| crystal | space group | functional | formation energy [eV per atom] |
|---|---|---|---|
| cubic MoCu2Al | F-43m | PBE | 0.16 |
| tetragonal Ca2BeN2 | I4/mmm | PBEsol | -1.07 |